LaIrAl6 (P4/mmm) was studied in r2SCAN, where its atomic volume equals 19.4 Å3/atom.

trigonal ordered FrMg0.5Zn0.5I3 (#164) was studied in PBEsol, where its atomic volume equals 39.4 Å3/atom.